Q: What does HSE06 give for the V_O + 2H defect close to the β-Ga2O3(-201)/amorphous Al2O3 interface (z = 0.7 Å into amorphous Al2O3, with z = 0 at interface 2) (remark: one site in one model; a lower structure may be missing; not checked against measurements)?
A: The −ΔE for the capture of 2 free H atoms, with q = +2 before and after capture is 4.73 eV.

Q: What does r2SCAN give for the V_O + 2H defect close to the HfO2/GaN(0001) interface (amorphous HfO2 on GaN(0001) (Ga face), interface no. 1, 0.8 Å from the interface into the HfO2) (remark: one site in one model; includes a wider rearrangement of the stack; a lower structure may be missing; not checked against measurements)?
A: The −ΔE for the capture of 2 free H atoms, with q = +2 before and after capture is 6.23 eV and the binding energy vs. 2 free H atoms (bound if > 0), Fermi energy at the centre of the GaN gap is 6.23 eV.

Q: What does r2SCAN give for an N vacancy with 2 H atoms added near the interface between Si2N2O and Si(001) (0.2 angstroms inside the silicon from interface 1) (remark: one site in one model; the passivant doesn't stay bonded at the defect; not checked against measurements)?
A: The E_bind (positive = bound) referenced to 2 H atoms in vacuum, E_F = (E_VBM + E_CBM)/2 of Si is 5.12 eV.

Task: estimate the HISS result for an N vacancy decorated with 2 H atoms in the interfacial region of Si3N4 on the polar faces of GaN (interface 2 (Si3N4 on N-polar GaN(000-1)), 6.0 Å into the GaN) (remark: one site in one model; its depth differs with its charge; not checked against measurements).
Answer: −ΔE for the capture of 2 free H atoms, with q = +3 before and after capture 7.16 eV, −ΔE for the capture of 2 free H atoms, with q = +2 before and after capture 5.10 eV, energy released on binding 2 free H atoms, E_F = E_VBM of GaN 7.16 eV and binding energy vs. 2 free H atoms (bound if > 0), Fermi energy at the centre of the GaN gap 4.54 eV

Task: estimate the HISS result for an O vacancy decorated with 2 H atoms in the interfacial region of SiO2 on the polar faces of GaN (amorphous SiO2 on GaN(0001) (Ga face), interface no. 1, 2.5 Å from the interface into the SiO2) (remark: one site in one model; not checked against measurements).
Answer: −ΔE for the capture of 2 free H atoms, with q = 0 before and after capture 5.17 eV and E_bind (positive = bound) referenced to 2 H atoms in vacuum, E_F = E_C of GaN 5.17 eV

Q: What does HSE06+D3(BJ) give for an S vacancy decorated with 2 H atoms in the interfacial region of amorphous SiO2 on monolayer MoS2 (1.5 Å from interface 1, on the MoS2 monolayer side) (remark: one site in one model; a nearby site is lower; a lower state of another sort isn't counted; includes a wider rearrangement of the stack; not checked against measurements)?
A: The −ΔE for the capture of 2 free H atoms, with q = -2 before and after capture is 4.81 eV.

Task: estimate the HISS result for the V_Ga(H)_2 defect near the interface of an Al2O3 overlayer on GaN(0001) (interface 1 (Al2O3 on Ga-polar GaN(0001)), 3.4 Å into the GaN) (remark: one site in one model; not checked against measurements).
Answer: −ΔE for the capture of 2 free H atoms, with q = 0 before and after capture 9.84 eV, −ΔE for the capture of 2 free H atoms, with q = -1 before and after capture 10.33 eV and E_bind (positive = bound) referenced to 2 H atoms in vacuum, E_F = E_C of GaN 6.56 eV

Q: What does HISS give for a Si vacancy with added 2 H near the interface of pseudomorphic Si0.75Ge0.25 on Si(001) (3.4 angstroms inside the silicon from interface 1) (remark: one site in one model; a nearby site is lower; a lower state of another sort isn't counted; not checked against measurements)?
A: The −ΔE for the capture of 2 free H atoms, with q = 0 before and after capture is 6.56 eV and the binding energy vs. 2 free H atoms (bound if > 0), Fermi energy at the centre of the Si0.75Ge0.25 gap is 6.56 eV.

Task: estimate the r2SCAN result for a V_O carrying 2 extra H atoms near the amorphous Al2O3/orthorhombic Hf0.5Zr0.5O2(100) interface (z = 0.0 Å into amorphous Al2O3, with z = 0 at interface 1) (remark: one site in one model; a lower structure may be missing; the passivant doesn't stay bonded at the defect; a nearby site is lower; a lower state of another sort isn't counted; its depth differs with its charge; not checked against measurements).
Answer: binding energy (positive if bound) relative to 2 free H atoms (Fermi level at the VBM of orthorhombic Hf0.5Zr0.5O2) 8.97 eV

Task: estimate the r2SCAN result for O vacancy with 2 added H atoms near the amorphous HfO2/amorphous SiO2 interface (z = 1.5 Å into amorphous SiO2, with z = 0 at interface 1) (remark: one site in one model; not checked against measurements).
Answer: −ΔE for the capture of 2 free H atoms, with q = +2 before and after capture 5.26 eV, −ΔE for the capture of 2 free H atoms, with q = +1 before and after capture 4.88 eV and binding energy against dissociation into 2 free H atoms (positive = bound), at E_F = E_V + E_g/2 of amorphous HfO2 5.26 eV

Q: What does HISS give for an O vacancy with added 2 H near the interface of orthorhombic Hf0.5Zr0.5O2(100) on amorphous SiO2 (3.0 Å into the orthorhombic Hf0.5Zr0.5O2 from interface 1) (remark: one site in one model; a nearby site is lower; a lower state of another sort isn't counted; the passivant doesn't stay bonded at the defect; its depth differs with its charge; not checked against measurements)?
A: The binding energy (positive if bound) relative to 2 free H atoms (Fermi level at the VBM of orthorhombic Hf0.5Zr0.5O2) is 11.25 eV and the binding energy (positive if bound) relative to 2 free H atoms (Fermi level at mid-gap of orthorhombic Hf0.5Zr0.5O2) is 4.81 eV.

Q: What does HISS give for the arsenic vacancy with 2 added hydrogen atoms near the interface of Al2O3 on Ga-terminated GaAs(001) (1.7 Å inside GaAs from interface 1, the cation-terminated top GaAs (001) surface capped by Al2O3) (remark: one site in one model; the defect moves or rebonds away from this site; includes a wider rearrangement of the stack; not checked against measurements)?
A: The −ΔE for the capture of 2 free H atoms, with q = 0 before and after capture is 6.02 eV and the E_bind (positive = bound) referenced to 2 H atoms in vacuum, E_F = E_C of GaAs is 5.74 eV.

Q: What does HSE06 give for an O vacancy with added 2 H near the interface of SiO2 on relaxed Si0.5Ge0.5(001) (z = 0.0 Å into amorphous SiO2, with z = 0 at interface 1) (remark: one site in one model; not checked against measurements)?
A: The −ΔE for the capture of 2 free H atoms, with q = 0 before and after capture is 4.48 eV, the energy released on binding 2 free H atoms, E_F = E_VBM of Si0.5Ge0.5 is 4.48 eV, the binding energy vs. 2 free H atoms (bound if > 0), Fermi energy at the centre of the Si0.5Ge0.5 gap is 4.48 eV and the E_bind (positive = bound) referenced to 2 H atoms in vacuum, E_F = E_C of Si0.5Ge0.5 is 4.48 eV.

Task: estimate the HISS result for a regular Ge-Ge bond with added 2 H near the interface of nitrided GeO2 on Ge(001) (1.1 Å into the Ge from interface 2) (remark: one site in one model; the passivant doesn't stay bonded at the defect; its depth differs with its charge; not checked against measurements).
Answer: −ΔE for the capture of 2 free H atoms, with q = +2 before and after capture 5.63 eV and dissociation energy into 2 free H atoms, Fermi level at the VBM of Ge 4.58 eV